First-principles data

Mo_n (n = 2) on a fluorinated α-Al₂O₃(0001) slab with 15.3 bridging F per nm² (unreacted with the surface) was studied in HSE06+D3(BJ)//r2SCAN+rVV10 (remark: the same calculation in r2SCAN+rVV10 missed its lab check), where its energy of the heaped or upright form less the flat-lying form equals 0.03 eV.